Q: What does DFT-PBEsol give for a neutral missing Ti atom (v$_{Ti}$) (next to 8 Ti) in cubic Ti$_{3}$In (space group Fm$\bar{3}$m) (supercell size: 32 atoms, chemical potential limit: Ti-rich)?
A: The formation energy is 0.97 eV.

Q: What does hybrid DFT (HSE06) give for the (010) surface of Zn2SiF8 (space group C2/m) (9.7 Å film)?
A: The surface energy γ is 0.44 J m⁻².